the reaction Si2H6* + F* → SiH3SiH2* + HF* on Si-terminated PtSi(011) (axes b < a < c) / r²SCAN+rVV10//rev-vdW-DF2 (remark: the same calculation in rev-vdW-DF2 missed its lab check; only an estimate, as no saddle converged) / activation energy Ea (reference: reactants adsorbed separately) 1.07 eV
VSi₂ (P6₂22, #180), vacancy-mediated V self-diffusion jump, migration path of 3.09 Å, initial-to-final site vector (0.5, 0, -0.33) in crystal coordinates / PBEsol + a wind-force scattering model (remark: the same calculation in r2SCAN missed its lab check; rough, as the atom's moment jumps along the path; not relaxed in its magnetic state; its sign is often wrong in transition metals) / wind effective charge–resistivity product K for current along the hop direction (negative if the atom is pushed with the electrons) -121 μΩ·cm
a-HfO₂ slab with 6.7 surface OH per nm², reaction C5H7O2* + H* → Hacac at a full inhibitor layer of acetylacetone (enol) (bound by Hacac + OH* → C5H7O2* + H2O; 3.3 per nm²), A = 1.19 nm² per cell / transition-state theory on ωB97M-V//r²SCAN+rVV10 (remark: r2SCAN+rVV10 missed its lab check on layers' densities and losses; one patch of a glass that a learned potential made) / Arrhenius activation energy in the forward direction at 250 °C 1.67 eV / 250 °C rate constant in the forward direction, as log10(k/s⁻¹) -2.5 / log10(k_rev/s⁻¹) at 250 °C 8.4 / EA (Arrhenius) for volatile product desorption at 250 °C 1.62 eV / log10 of the rate coefficient for desorption of the gaseous product in s⁻¹ at 250 °C 2.7
amorphous oxide of In and Zn in the atomic ratio 1:2, O atom (bonded to 2 In and 2 Zn; 2.76 Å from the defect) at interstitial H (charge -1; as H on metal; nearest metals Zn at 1.6 Å, In at 2.0 Å, Zn at 2.3 Å, Zn at 2.8 Å and In at 3.3 Å) / LAK on r²SCAN geometries (remark: such values missed their lab check; a learned potential made the glass; usually not the lowest form at this charge) / ¹⁷O quadrupolar coupling constant C_Q 1.93 MHz
free-standing rutile (P42/mnm) TiO₂(101) slab with 5 cation layers, unpassivated / PBEsol on r²SCAN+rVV10 geometries (remark: not checked against measurements) / surface energy per unit area (mean of both faces) 1.18 J m⁻² / magnitude of the vacuum-level offset between the two faces 0.01 eV
zincblende AlN with 8.33% Dy cation substitution, cell and ions relaxed to zero stress, single Al₄₄Dy₄N₄₈ SQS cell / HSE06 on r²SCAN+rVV10 geometries (remark: this method missed its lab check; 4f levels left out) / calculated band-gap energy (counting any defect levels) 4.21 eV
wurtzite AlN containing 16.7 at.% boron relative to total cations, cell and ions relaxed to zero stress, single Al₄₀B₈N₄₈ SQS cell / r²SCAN+rVV10 / effective coordination number around Al 4.0 / average bond distance of Al to its bonded neighbors 1.877 Å / effective coordination number around B 3.9 / average bond distance of B to its bonded neighbors 1.649 Å / effective coordination number around N 3.7 / average bond distance of N to its bonded neighbors 1.814 Å
the gas-phase dissociative electron attachment e⁻ + CF3NF2 → NF2CF2 + F⁻, parent molecule: pentafluoromethylamine / B2GP-PLYP-D3(BJ)//ωB97X-D3(BJ) (remark: not checked against measurements) / thermochemical reaction threshold ΔE(0 K) 1.91 eV